Ge3Hf3N8 (space group Pm) by optB88-vdW → volume 14.8 Å³/atom